{"formula": "orthorhombic Cs3InI4", "sg": "Cmmm", "xc": "r²SCAN+rVV10", "electron density-of-states effective mass [m_e]": 1.4, "effective density of states in the conduction band at 300 K [cm⁻³]": 4.2e+19, "energy difference between the first and second conduction bands [eV]": 0.61, "hole mass [m_e]": 3.6, "density-of-states mass md* for holes [m_e]": 7.1, "NV (300 K) [cm⁻³]": 4.7e+20}
{"formula": "C16H10ClCuN5O", "sg": "P-1", "xc": "r²SCAN+rVV10", "electron density-of-states effective mass [m_e]": 2.9, "effective density of states in the conduction band at 300 K [cm⁻³]": 1.3e+20, "energy offset of the next same-spin conduction band [eV]": 0.08, "density-of-states mass md* for holes [m_e]": 15, "NV (300 K) [cm⁻³]": 1.5e+21, "E(VB) − E(VB−1) in the spin channel of the valence-band maximum [eV]": 0.16}
{"formula": "Tl3IrF7", "sg": "Cm", "xc": "r²SCAN+rVV10", "electron density-of-states effective mass [m_e]": 24, "effective density of states in the conduction band at 300 K [cm⁻³]": 3e+21, "energy offset of the next same-spin conduction band [eV]": 2.35, "hole mass [m_e]": 3.5, "density-of-states mass md* for holes [m_e]": 2.9, "NV (300 K) [cm⁻³]": 1.3e+20}
{"formula": "orthorhombic SrZrSe3", "sg": "Pnma", "xc": "r²SCAN+rVV10", "electron density-of-states effective mass [m_e]": 0.70, "effective density of states in the conduction band at 300 K [cm⁻³]": 1.5e+19, "energy difference between the first and second conduction bands [eV]": 0.05, "hole mass [m_e]": 0.45, "density-of-states mass md* for holes [m_e]": 0.50, "NV (300 K) [cm⁻³]": 8.8e+18}
{"formula": "orthorhombic LaCrO3", "sg": "Imma", "xc": "r²SCAN+U", "electron density-of-states effective mass [m_e]": 2.1, "effective density of states in the conduction band at 300 K [cm⁻³]": 7.8e+19, "energy offset of the next same-spin conduction band [eV]": 0.10, "hole mass [m_e]": 4.4, "density-of-states mass md* for holes [m_e]": 6.0, "NV (300 K) [cm⁻³]": 3.7e+20}
{"formula": "orthorhombic HgV2O6", "sg": "Pbca", "xc": "r2SCAN", "electron density-of-states effective mass [m_e]": 7.0, "effective density of states in the conduction band at 300 K [cm⁻³]": 4.6e+20, "energy difference between the first and second conduction bands [eV]": 0.00, "hole mass [m_e]": 1.7, "density-of-states mass md* for holes [m_e]": 1.7, "NV (300 K) [cm⁻³]": 5.7e+19}
{"formula": "RbTlPb2F6", "sg": "Amm2", "xc": "r2SCAN", "electron density-of-states effective mass [m_e]": 0.76, "effective density of states in the conduction band at 300 K [cm⁻³]": 1.7e+19, "energy difference between the first and second conduction bands [eV]": 0.49, "hole mass [m_e]": 1.1, "density-of-states mass md* for holes [m_e]": 1.1, "NV (300 K) [cm⁻³]": 2.7e+19}
{"formula": "tetragonal CsMnI2Cl", "sg": "P4/mmm", "xc": "r²SCAN+U+rVV10", "electron density-of-states effective mass [m_e]": 0.30, "effective density of states in the conduction band at 300 K [cm⁻³]": 4e+18, "energy offset of the next same-spin conduction band [eV]": 0.83, "hole mass [m_e]": 1.0, "density-of-states mass md* for holes [m_e]": 1.5, "NV (300 K) [cm⁻³]": 4.5e+19}
{"formula": "BaCuIrO6", "sg": "C2", "xc": "r2SCAN", "electron density-of-states effective mass [m_e]": 6.0, "effective density of states in the conduction band at 300 K [cm⁻³]": 3.7e+20, "energy offset of the next same-spin conduction band [eV]": 0.10, "hole mass [m_e]": 20, "density-of-states mass md* for holes [m_e]": 16, "NV (300 K) [cm⁻³]": 1.6e+21}
{"formula": "monoclinic C13H17BCl2N2", "sg": "Cc", "xc": "r²SCAN+rVV10", "electron density-of-states effective mass [m_e]": 7.2, "effective density of states in the conduction band at 300 K [cm⁻³]": 4.9e+20, "energy difference between the first and second conduction bands [eV]": 0.00, "hole mass [m_e]": 8.8, "density-of-states mass md* for holes [m_e]": 9.0, "NV (300 K) [cm⁻³]": 6.7e+20}
{"formula": "trigonal MgGa2H2F6", "sg": "P-3m1", "xc": "r²SCAN+rVV10", "electron density-of-states effective mass [m_e]": 0.71, "effective density of states in the conduction band at 300 K [cm⁻³]": 1.5e+19, "energy difference between the first and second conduction bands [eV]": 1.77, "hole mass [m_e]": 9.7, "density-of-states mass md* for holes [m_e]": 17, "NV (300 K) [cm⁻³]": 1.8e+21}
{"formula": "tetragonal EuHCl", "sg": "P4/nmm", "xc": "r2SCAN", "electron density-of-states effective mass [m_e]": 0.43, "effective density of states in the conduction band at 300 K [cm⁻³]": 7e+18, "energy offset of the next same-spin conduction band [eV]": 1.14, "ΔE from CBM to opposite-spin CBM [eV]": 0.46, "E(VB) − E(VB−1) in the spin channel of the valence-band maximum [eV]": 0.00}